DFT results

GeSb2Se2Te2 in R-3m, (0001)-oriented surface, 13.0 Å thick film / r²SCAN+SOC (remark: doubtful: it includes the strain energy of another functional's geometry) / surface formation energy: 0.1 J/m²